According to r2SCAN meta-GGA, Ga4InP3Sb2 (R3m) has a lowest Γ-point phonon frequency excluding acoustic modes (imaginary reported as negative) of 39.37 cm^-1.